MACE-MPA-0 (machine-learned potential) run on rhombohedral As4 B1 Ga2 In1 in R3m (remark: without LO-TO splitting) finished: highest zone-center phonon frequency = 452 cm-1
TM run on orthorhombic Ag2 Al1 Sr2 in Immm finished: volume = 26.5 Å³/atom
rev-vdW-DF2 run on 3R-WS2, uniaxial [1-100] strain of +2.4%, laterally clamped finished: mean distance to the nearest neighbour = 2.420 Å, shortest distance from S to its first shell of neighbours = 2.420 Å, longest distance from S to its first shell of neighbours = 2.437 Å
MS2 run on chalcopyrite AgAlTe2 (remark: doubtful: it includes the strain energy of another functional's geometry) finished: formation energy = -0.35 eV/atom
PET-OMat-S (machine-learned potential) run on tetragonal Si1 Ta1 Ti1 in I4/mmm (remark: without LO-TO splitting) finished: highest zone-center phonon frequency = 395 cm-1
DFT (LDA) run on monoclinic Cd2 Pb1 Te3 in Cc (remark: doubtful: it includes the strain energy of another functional's geometry) finished: formation energy = -0.23 eV/atom
DFT-HSE06 run on tetragonal Mn1 Pb2 in I4/mcm (remark: not the ground state) finished: density of states within about 0.4 eV of the Fermi level = 0.464 states/eV per atom, spin polarisation near the Fermi level = -21.11 %, highest zone-centre vibration of the computed cell = 181.9 cm⁻¹, largest spin moment on one atom = 4.518 μB
mBEEF run on tetragonal Cu1 Hf1 Ti1 Zn1 in P4mm finished: calculated band gap = 0.00 eV
PET-OMat-S (machine-learned potential) run on cubic Pd1 Sr1 Te1 in F-43m finished: lowest optical phonon at the zone centre (negative if imaginary) = 63.64 cm⁻¹
MACE-MPA-0 (machine-learned potential) run on rhombohedral Cu3 Y2 Zn1 in R-3m finished: formation energy = -0.21 eV/atom
rev-vdW-DF2 run on Mo6RuNi in Pm-3 finished: volume = 14.8 Å³/atom
DFT-HSE06 run on Li2AlInSe4 in I-4 finished: formation energy = -1.13 eV/atom
DD-PBE0 run on orthorhombic Ga1 N1 O1 Zn1 in Pca2_1 finished: calculated smallest direct gap = 3.013 eV
rMGGAC run on tetragonal Cs1 Rb1 S1 in P4/nmm (remark: doubtful) finished: hole mass (harmonic mean over directions) = 2.625 m_e
DFT-PBEsol run on rhombohedral Be2 Cd2 Hg1 Te5 in R3m finished: bulk modulus = 46 GPa
DFT-PBEsol run on orthorhombic Al3 As2 Sb1 in Pmn2_1 (remark: without LO-TO splitting) finished: highest zone-center phonon frequency = 367 cm-1
HSE06+BSE run on tetragonal ordered Mg0.5Cd0.5S in P-4m2 finished: refractive index at 589 nm with excitons = 2.444
DFT-r2SCAN run on monoclinic ordered LiGaS1.5Se0.5 in C2, shear strain of +6.75% between the [001] and [010] directions finished: static dielectric constant = 7.6
DFT-r2SCAN run on trigonal Au2 F6 Ti1 in P-31m finished: lowest optical phonon at the zone centre (negative if imaginary) = -26.52 cm⁻¹
DFT-PBEsol run on ScNiAs in F-43m finished: volume = 15.9 Å³/atom
vdW-DF3-opt1 run on tetragonal N2 O1 Zr2 in I4/mmm finished: elastic constant C33 = 268.9 GPa, elastic constant C44 = 16.76 GPa, Poisson's ratio (Hill average) = 0.388, longitudinal speed of sound in a polycrystal = 6.938 km/s, transverse speed of sound in a polycrystal = 2.967 km/s, elastic Debye temperature = 383.3 K
MS-PBEl run on TaTiGe in I4/mmm finished: formation energy = -0.45 eV/atom
DFT-HSE06 run on tetragonal Pd5 Ti3 in P4/mmm, biaxially strained by +1.6% in the (110) plane (remark: doubtful: the k-mesh, or the interpolation on it, may be too coarse) finished: density of states within about 0.2 eV of the Fermi level = 0.420 states/eV per atom
DFT-r2SCAN run on cubic Ba2 Mn1 O6 Ti1 in Fm-3m (remark: not the ground state) finished: net magnetic moment = 0.30 μB/atom
DFT-r2SCAN run on cubic Cu1 Hf2 Ir1 in Fm-3m (remark: without LO-TO splitting) finished: highest zone-center phonon frequency = 145 cm-1
MACE-MPA-0 (machine-learned potential) run on tetragonal Mn1 Pt8 in I4/mmm finished: shear modulus (Hill average) = 68.95 GPa, Young's modulus (Hill average) = 188.9 GPa, elastic constant C11 = 344.9 GPa, elastic constant C12 = 172.8 GPa, elastic constant C13 = 212.2 GPa, elastic constant C33 = 295.0 GPa
DFT-PBEsol run on rhombohedral ordered Ga0.8Al0.2P0.2As0.8 in R3m, biaxially strained by -1.5% in the (0001) plane (remark: without LO-TO splitting) finished: highest zone-center phonon frequency = 434 cm-1
DFT-PBEsol run on orthorhombic Ge1 N4 Si1 Zr1 in Imma finished: shear modulus (Hill average) = 127.7 GPa, Young's modulus (Hill average) = 321.9 GPa, Poisson's ratio (Hill average) = 0.260, longitudinal speed of sound in a polycrystal = 8.459 km/s, transverse speed of sound in a polycrystal = 4.816 km/s
DFT-PBEsol run on trigonal Cd2 Se2 Te1 Zn1 in P3m1 finished: bulk modulus = 52 GPa
DFT-PBEsol run on orthorhombic Ag1 Cu2 Ir1 in Pmmm finished: formation energy = 0.21 eV/atom
MACE-MPA-0 (machine-learned potential) run on monoclinic As1 Bi1 P1 Sb1 Ti4 in P2/m finished: bulk modulus = 91 GPa
DFT-HSE06 run on tetragonal In1 Mn1 Sn1 in P4/nmm finished: formation energy = -0.04 eV/atom